Simulation summary

Task: estimate the LDA+SOC result for Mn2Zr2CGe2 [I4/mmm].
Answer: density of states within about 0.2 eV of the Fermi level 0.711 states/eV per atom, largest spin moment on one atom 0.857 μB and largest orbital moment on one atom, in size 0.010 μB

Task: estimate the DFT-PBEsol result for Cs2AuBi [Cmcm] (+3% biaxial strain in (100), no Poisson relaxation).
Answer: hole mass (harmonic mean over directions) 1.122 m_e, energy relative to the unstrained cell 7.103 meV/atom and mean in-plane stress, positive in tension 0.850 GPa

Q: What does DFT-PBEsol give for RbK4LiAs2 [R-3m] (remark: doubtful)?
A: The hole mass (harmonic mean over directions) is 1.571 m_e.

Q: What does DFT-PBEsol give for Mo4Cu3 [Fmmm] (+1.2% [001] uniaxial strain)?
A: The theoretical band gap is 0.00 eV.

Task: estimate the r²SCAN+D4 result for C6H6BrN [P2_1/m].
Answer: theoretical band gap 3.98 eV

Task: estimate the DFT-PBEsol result for Au12InSn2 [I4/m].
Answer: volume 18.0 Å³ per atom

Task: estimate the DFT (LDA) result for Ir4Pt6Ni2CuAu3 [P1].
Answer: density of states within about 0.4 eV of the Fermi level 1.194 states/eV per atom

Task: estimate the DFT-PBEsol result for Sn5C3Ge2 [P3m1].
Answer: formation energy 0.70 eV per atom